First-principles data

formula & system & theory & remark & result \\
\hline
amorphous SiO2 with a surface OH density of 4.1 nm⁻² & reaction O-H* + SiH(NMe2)3 → O-Si(NMe2)3* + H2 (first ligand exchange), slab area 1.45 nm² per cell & RPBE//r²SCAN+rVV10 & not checked against measurements; one patch of a glass that a learned potential made & reactant adsorption energy (negative if bound) 0.17 eV; energy of reaction ΔEr (reactants and products both separated) -0.51 eV; reaction energy from separated reactants to separated products at the most favorable site found -0.81 eV; ΔE (separated reactants → adsorbed products, before desorption) -0.01 eV \\
adsorbate-free Cu(111) & reaction MoCl5 → MoCl4* + Cl* (dissociative adsorption), periodic surface cell, 0.88 nm² & r²SCAN+rVV10 & not checked against measurements & adsorption energy before reaction (negative if bound) -3.83 eV; reaction energy ΔE, separated reactants → product -4.15 eV; energy of the product at the best site found, relative to the separated reactants -4.22 eV \\